Calculated properties

Q: What does hybrid DFT (HSE06) give for the complex formed by a Ga substitutional on Si and an O substitutional on C (Ga_Si–O_C) in 4H-SiC in P6₃mc, #186 (4H polytype, charge 0, spin 1/2, on the hexagonal site of Si and the quasi-cubic site of C, about C1 symmetry, nucleus: Si with 3 C at 1.85 Å, with the most spin) (remark: the isotropic part lacks core polarization)?
A: The Si-29 contact hyperfine constant is -232 MHz and the anisotropic ²⁹Si hyperfine constant b (A∥ = a + 2b) is -55.7 MHz.